r²SCAN predicts that orthorhombic MgNi5 (space group Cmmm, #65) has a N(E) within ~0.2 eV of EF of 0.900 states/eV per atom, a spin polarisation in the vicinity of the Fermi level of -63.62 % and a largest local spin magnetic moment μ_spin of 0.660 μB.
HSE gives β1-Cu3Al (space group Fm-3m) a N(E) within ~0.2 eV of EF of 0.211 states/eV per atom and a mean carrier speed at the Fermi energy of 14.95 10⁵ m/s.
PBEsol+SOC predicts that Gd3ScO (space group Pm-3m) (+2.4% biaxial strain in the (001) plane, other dimensions held) (remark: not the ground state) has a N(E) within ~0.2 eV of EF of 1.185 states/eV per atom, a largest local spin magnetic moment μ_spin of 6.829 μB and a magnitude of the largest atomic orbital magnetic moment of 0.060 μB.
PBEsol+D3(BJ) predicts that rhombohedral CdSnAsSb (space group R3m, #160) has a N(E) within ~0.2 eV of EF of 0.073 states/eV per atom.
HISS+SOC gives orthorhombic SrCaPt2Cd (space group Imm2, #44) a N(E) within ~0.2 eV of EF of 0.333 states/eV per atom.
GGA-PBEsol gives tetragonal AgCu2InS4 (space group I-42m, #121) a N(E) within ~0.2 eV of EF of 0.651 states/eV per atom, a G_Hill of 15.50 GPa, a VRH Young's modulus of 43.66 GPa, a c11 of 88.00 GPa, a c12 of 76.79 GPa and a c13 of 73.56 GPa.
revTPSS gives tetragonal TiNbRu2 (space group P4/mmm, #123) a N(E) within ~0.2 eV of EF of 0.982 states/eV per atom and a mean carrier speed at the Fermi energy of 3.285 10⁵ m/s.
TM predicts that InAs (space group I4/m) (remark: doubtful) has a N(E) within ~0.2 eV of EF of 0.466 states/eV per atom.
vdW-DF-cx gives BaIr2Sn2 (space group I4/mmm) a N(E) within ~0.2 eV of EF of 0.342 states/eV per atom.
MS2 gives hexagonal Cu6InSb (space group P-6m2, #187) a N(E) within ~0.2 eV of EF of 0.306 states/eV per atom.
DFT-LDA gives orthorhombic In4NAs3 (space group Pmm2, #25) a N(E) within ~0.2 eV of EF of 0.052 states/eV per atom.
rSCAN predicts that tetragonal Sb4AlNAs4 (space group I-4, #82) has a N(E) within ~0.2 eV of EF of 0.077 states/eV per atom.